Calculated properties

r²SCAN+rVV10 gives amorphous Si0.66Zr0.19La0.15O0.609N0.877 (remark: a learned potential made the glass; this method failed its lab check; its conductivities tend to be low) a Allen-Feldman thermal conductivity at 300 K of 0.802 W/(m K) and a thermal diffusivity at 300 K of 0.392 mm²/s.
r²SCAN+rVV10 gives amorphous 30.7Al2O3–43.1SiO2–26.1HfO2 (mol%) (remark: a learned potential made the glass; this method failed its lab check; its conductivities tend to be low) a Allen-Feldman thermal conductivity at 300 K of 0.878 W/(m K) and a thermal diffusivity at 300 K of 0.393 mm²/s.
r²SCAN+rVV10 gives amorphous Zr76Y24 oxide (remark: a learned potential made the glass; this method failed its lab check; its conductivities tend to be low) a Allen-Feldman thermal conductivity at 300 K of 0.993 W/(m K) and a thermal diffusivity at 300 K of 0.403 mm²/s.
r²SCAN+rVV10 gives amorphous P11Se62S27 (remark: a learned potential made the glass; this method failed its lab check; its conductivities tend to be low) a Allen-Feldman thermal conductivity at 300 K of 0.126 W/(m K) and a thermal diffusivity at 300 K of 0.0989 mm²/s.
r²SCAN+rVV10 gives amorphous Al45Si30Y25 oxide (remark: a learned potential made the glass; this method failed its lab check; its conductivities tend to be low) a Allen-Feldman thermal conductivity at 300 K of 0.944 W/(m K) and a thermal diffusivity at 300 K of 0.432 mm²/s.
r²SCAN+rVV10 predicts that amorphous Sb20Ge14Se50Te16 (remark: a learned potential made the glass; this method failed its lab check; its conductivities tend to be low) has a Allen-Feldman thermal conductivity at 300 K of 0.138 W/(m K) and a thermal diffusivity at 300 K of 0.111 mm²/s.
r²SCAN+rVV10 gives amorphous 73.4SnO2–15.2In2O3–11.4Ga2O3 (mol%) (remark: a learned potential made the glass; this method failed its lab check; its conductivities tend to be low) a Allen-Feldman thermal conductivity at 300 K of 0.794 W/(m K) and a thermal diffusivity at 300 K of 0.323 mm²/s.
r²SCAN+rVV10 gives amorphous Si36H35N29 (2.274 g/cm3) (remark: a learned potential made the glass; this method failed its lab check; its conductivities tend to be low) a Allen-Feldman thermal conductivity at 300 K of 0.773 W/(m K) and a thermal diffusivity at 300 K of 0.409 mm²/s.